DFT results

## CaMgSi2O6 glass, reaction Ca-O + H2 → Ca-H + H-O of one molecule with one Ca-O bond, at one 2.24 Å bond picked for a low transition state, with the attacked Ca bonded to 5 O, and the leaving O to 1 Si, 1 Mg and 1 Ca at angles of 99° and 107° to the bond
r2SCAN+rVV10 results
remark: a learned potential made the glass
calculated Γ-point band gap of the cell before the molecule is introduced: 4.63 eV
calculated Γ-point band gap of the supercell in the pre-reaction complex: 4.71 eV

## diamond cubic elemental silicon (Fd-3m, #227), Li_i–Al_Si complex, 0 charge state, C_3v configuration
HSE06 at r2SCAN's lattice results
Li–Al bond length at the defect (64-site supercell, single k-point): 2.428 Å
Al–Si separation averaged over 4 neighbours of the defect's aluminum atom (64-site supercell, single-k-point sampling): 2.435 Å

## amorphous In-Ga oxide (In:Ga = 1:1), H atom (neighbours Ga at 1.61 Å (which has 3 O), In at 2.26 Å (5 O); nearest O at 2.65 and 2.67 Å) at an O vacancy holding one H (charge +1; as H on metal; the missing O was bonded to 3 In and 1 Ga; nearest metals Ga at 1.9 Å, In at 2.3 Å, In at 2.6 Å, In at 2.7 Å and Ga at 3.6 Å)
HSE06 on r2SCAN geometries results
remark: such values missed their lab check, which had only other elements; a learned potential made the glass
C_Q(²H): 0.068 MHz
η_Q: 0.17

## Si3H8* dissociation to SiH3SiH2* and SiH3* on the Si-terminated NbSi2(10-12) surface at a precoverage of 9.1 Cl nm⁻², cell cross-section 1.53 nm^2
harmonic transition-state theory on optB88-vdW//rev-vdW-DF2 results
remark: the same calculation in rev-vdW-DF2 missed its lab check on clean surfaces' barriers; the layer has a lower arrangement that the search missed; the surface itself rearranges; the layer rearranges into a higher form than its reference, and a lower one may exist; the search may have missed a lower arrangement of the layer; may include a further rebuilding of the surface; getting through the layer probably has a higher barrier; only an estimate, as no saddle converged
log₁₀ of the reaction probability per gas-surface collision at 300 °C, without blocking by the layer: -17.8

## short-circuited Pt(111)/wurtzite Al0.67Sc0.33N(0001)/Pt(111) capacitor, 8 cation planes thick, ordered alloy with zigzag chains of the rarer cation, fcc Pt strained to fit the film, single domain, with 1/3 F added for each outermost cation at its top interface, polarized toward the top interface
LDA on r2SCAN+rVV10 geometries results
remark: the same calculation in HSE06 missed its lab check
Schottky barrier for electrons Φ_Bn (P away from the contact): 1.40 eV
electron injection barrier at the electrode to which the polarization points: 0.66 eV
hole barrier height for polarization directed away from the interface: 1.14 eV
p-type Schottky barrier with polarisation pointing towards the interface: 1.88 eV

## cubic carbon (C) (Fd-3m, #227), Mg_C–Al_C complex, charge -1, atom: C with 3 C at 1.51 to 1.52 Å and 1 Al at 1.87 Å, 1.9 Å from the defect
HSE06 ΔSCF on r2SCAN geometries results
remark: such values missed their lab check; one k-point can split like atoms by about 0.3 eV
C 1s XPS chemical shift relative to the defect-free host: -3.29 eV

## reaction Ni(iPr-amd)2* → Ni(iPr-amd)* + iPr-amd* on Al/Ni-terminated NiAl(110) precovered with 3.0 C2H5 per nm², 1.64 nm² cell, iPr-amd: N,N'-diisopropylacetamidinate
harmonic transition-state theory on RPBE//rev-vdW-DF2 results
remark: the surface itself rearranges; DFT didn't follow the whole path; may be too fast, as any rise to the separated fragments isn't counted; the reactant is unbound in this method, so this means little
decadic logarithm of the forward rate coefficient in s⁻¹ at 200 °C: 10.5
decadic logarithm of the forward rate coefficient in s⁻¹ at 300 °C: 10.9
decadic logarithm of the forward rate coefficient in s⁻¹ at 400 °C: 11.3

## decomposition of adsorbed SiH3N(C(CH3)(NCH(CH3)2))(CH(CH3)2) to adsorbed N,N'-diisopropylacetamidinate and adsorbed SiH3 on Cu(111), iPr-amd: N,N'-diisopropylacetamidinate
RPBE//rev-vdW-DF2 results
remark: not checked against measurements; a lower, chelated state may have been missed
reaction energy relative to isolated adsorbed species, without coadsorbate interactions: -0.29 eV

## amorphous In-Zn-O with In:Zn = 1:2, O atom (bonded to 1 In and 4 Zn; to 4 Zn without the defect; 2.82 Å from the defect) at an O vacancy (charge 0; the missing O was bonded to 2 In and 2 Zn; nearest metals Zn at 2.1 Å, Zn at 2.2 Å, In at 2.3 Å, In at 2.6 Å and Zn at 3.3 Å)
HSE06 on r2SCAN geometries results
remark: such values missed their lab check; a learned potential made the glass; the sign means little, as η is near 1
¹⁷O quadrupolar coupling constant C_Q: 2.45 MHz

## rhombohedral perovskite lanthanum aluminum oxide, N_O–N_O complex, ground-state structure at each charge state q
hybrid DFT (HSE06) results
remark: rough, as the host's stress is far from linear; the supercell may bias an open shell's anisotropy; depends on the cell's size; not checked against measurements
ε(+4/+3) − E_VBM at ΔV/V = -1.5% (hydrostatic): 0.984 eV
ε(+4/+3) − E_VBM at ΔV/V = +1.5% (hydrostatic): 1.172 eV
defect level E(+4/+3) − E_v, (001) biaxial strain of +2%: 0.874 eV
Fermi level above E_V at which the stable charge state changes between +4 and +3, for the lowest-energy defect orientation at -1% strain under uniaxial stress along [100]: 0.969 eV

## gas-phase reaction Ni(PF3)3 → Ni(PF3)2 + PF3
a collision-limit estimate on r2SCAN-D4//PBE0-D3(BJ) results
remark: not checked against measurements
upper limit of log10 k∞ (k∞ in s⁻¹) at 200 °C: 0.0
upper limit of log10 k∞ (k∞ in s⁻¹) at 300 °C: 3.3
upper limit of log10 k∞ (k∞ in s⁻¹) at 400 °C: 5.6

## 1st intermediate of V-O cleavage by aq. HF2⁻ (VO(OH)2-OVO(OH)2, cluster model for V2O5), 3 further explicit waters, etchant at 1 mol/L, a path on which the metal first binds the new group; at this point: with the bond whole and a new group other than water on the metal
ωB97M-V/SMD//B3LYP-D4 results
Wiberg bond order between the central V and the leaving O: 0.77

## clean Ge(111)-2×2 with adatoms, reaction SiF4(g) → SiF3* + F* (dissociative adsorption; SiF3 goes to the Ge rest atom and F to the Ge adatom) at an adatom and the nearest rest atom (bare Ge and bare Ge), 1.66 nm² cell
r2SCAN+rVV10 results
ΔE_ZPE of the intrinsic activation barrier (adsorbed state → TS): -0.03 eV
zero-point energy correction to the transition-state energy relative to the separated reactants: -0.03 eV
zero-point vibrational contribution to ΔE_ads in the pre-reaction state: 0.01 eV
zero-point energy correction to the reaction energy from the separated reactants to the product: -0.01 eV

## substitutional Zr on the Zn site at the 180° domain wall lying in the (21-30) plane of wurtzite ZnO, IDB* with kinks 2.5 u.c. apart, migration step = shift of the existing kinks, q = +2, A_wall = 89 Å² per defect
HSE06 on r2SCAN+rVV10 geometries results
remark: not checked against measurements; uncorrected for its images' field, which can attract the wall
E_bind (defect–wall, positive when attractive): 0.264 eV
absolute energy difference between the two domains: 0.002 eV

## gas-phase dissociative ionization e⁻ + Ti(CH2tBu)Cl3 → Ti(CH2tBu)Cl2⁺ (rearranged) + Cl + 2 e⁻
B2GP-PLYP-D3(BJ)//ωB97X-D3(BJ) results
remark: not checked against measurements
thermochemical reaction threshold ΔE(0 K): 11.16 eV

## (001)-oriented tetragonal P4mm PbTiO3 sandwiched between SrO-terminated SrRuO3(001) (bottom) and Pt(001) (top), with the electrodes shorted, 17 cation layers ending in TiO2, cubic perovskite SrRuO3 and fcc Pt coherently strained to the film, ideal abrupt interfaces, single-domain, P ↓ spontaneously reversed from P ↑
RPBE on r2SCAN+rVV10 geometries results
remark: the same calculation in HSE06 missed its lab check; carriers spilled into the film in r2SCAN+rVV10, so barriers and fields reflect a pinned band edge, not the interface
Schottky barrier for electrons Φ_Bn (P away from the contact): 0.62 eV
electron injection barrier at the electrode to which the polarization points: -0.30 eV
hole barrier height for polarization directed away from the interface: 1.11 eV
p-type Schottky barrier with polarisation pointing towards the interface: 2.03 eV